Computed values

When tetragonal Ag1 Co2 Ni1 (space group I4/mmm, no. 139) is calculated with r2SCAN, the calculated bandgap energy is 0.00 eV.
We ran PBEsol on a 2D sheet of titanium dibromide and found that its VBM depth below vacuum is 4.33 eV.
When a Te substitutional on Cd in wurtzite cadmium sulphide (space group P63mc, no. 186) (1 of 24 replaced) is calculated with HSE06, the substitutional energy is 3.44 eV.
When orthorhombic Pd7 Pt1 Sn1 (space group Fmm2, no. 42) is calculated with SevenNet-l3i5 (machine-learned potential), the formation enthalpy is -0.24 eV per atom.
We ran r2SCAN on a neutral interstitial H atom in tetragonal Fe4 Ti3 Zr1 (space group P4/mmm, no. 123) (pure-element reservoirs, 32-atom supercell) (remark: doubtful) and found that its formation energy is -0.13 eV.
We ran BEEF-vdW on cubic Ba2 Ir1 O6 Zn1 (space group Fm-3m, no. 225) (remark: not the ground state) and found that its maximum atom-resolved spin moment is 1.494 μ_B.
When a Zn substitutional on Ta in perovskite KTO (1 of 8 replaced) is calculated with LMBJ, the total magnetization of the cell is 3 μ_B and the maximum atom-resolved spin moment is 0.368 μ_B.
When monoclinic Al2 Cu3 Y2 (space group C2/m, no. 12) is calculated with GAM, the formation enthalpy is -0.17 eV per atom.
We ran LDA on orthorhombic Ag1 Bi1 In1 (space group Immm, no. 71) and found that its electronic DOS in a window of about ±0.2 eV centered on the Fermi energy is 0.427 states/eV per atom.
When a neutral Ni vacancy (site 2 of 4) in TiNi9Si2 (space group P4/mmm) (48-atom cell) is calculated with r2SCAN, the electronic DOS in a window of about ±0.4 eV centered on the Fermi energy is 0.575 states/eV per atom.
When neutral Ga on the Cu site (next to 8 Cu and 4 Ga) in tetragonal Au1 Cu5 Ga2 (space group I4/mmm, no. 139) (cell size N_atoms = 32) is calculated with HSEsol, the electronic DOS in a window of about ±0.4 eV centered on the Fermi energy is 0.237 states/eV per atom.
When Co2NiCu3 (space group P3m1) is calculated with PBEsol, the calculated bandgap energy is 0.00 eV.
When a Ca substitutional on Sr (14-fold site) in tetragonal Bi2 O2 Sr5 (space group P4/mmm, no. 123) (1 of 20 replaced) is calculated with r2SCAN, the substitutional energy is -0.18 eV.
When the orthorhombic Mg1 O2 Zn1(100) surface (space group Pna21, no. 33) (14.1 Å thick film) is calculated with r2SCAN, the surface energy is 1.31 J/m^2.
When the cubic Al2 Cu1 Ni1(110) surface (space group Fm-3m, no. 225) (6.2 Å thick film) is calculated with LDA (remark: doubtful: it includes the strain energy of another functional's geometry), the surface energy is 1.58 J/m^2.
We ran BEEF-vdW on tetragonal Ge3 Sr1 Zn4 (space group P4/mmm, no. 123) and found that its electronic DOS in a window of about ±0.4 eV centered on the Fermi energy is 0.223 states/eV per atom.